BaLa2Cr2O7 (I4/mmm, No. 139) / r2SCAN with spin–orbit coupling / Cr orbital moment for magnetization along the c axis -0.023 μ_B / Cr orbital moment for magnetization along [110] -0.024 μ_B
BaZn2(PO4)2 (R-3, No. 148) / r²SCAN / average QTAIM atomic volume of Ba 24.2 Å³ / average QTAIM atomic volume of Zn 8.3 Å³ / average QTAIM atomic volume of P 2.8 Å³ / average QTAIM atomic volume of O 14.0 Å³
CuAg2 (I4/mmm, No. 139) / r²SCAN / 11 component of the elastic stiffness tensor in Voigt notation 147 GPa / 12 component of the elastic stiffness tensor in Voigt notation 88.8 GPa / 13 component of the elastic stiffness tensor in Voigt notation 109 GPa / 33 component of the elastic stiffness tensor in Voigt notation 129 GPa / 44 component of the elastic stiffness tensor in Voigt notation 53.5 GPa / 66 component of the elastic stiffness tensor in Voigt notation 36.7 GPa
SrLaY2Fe (P4/mmm, No. 123) / r²SCAN / plasma energy 1.81 eV / √⟨v_F²⟩ 2.40 ×10⁵ m/s / ρ_0 × λ 38.8 ×10⁻¹⁶ Ω m² / ħω_p,min 1.29 eV / plasma frequency along the direction where it is highest 2.02 eV / electrical resistivity times electron mean free path (ρ·λ) for transport along the best axis 31.8 ×10⁻¹⁶ Ω m²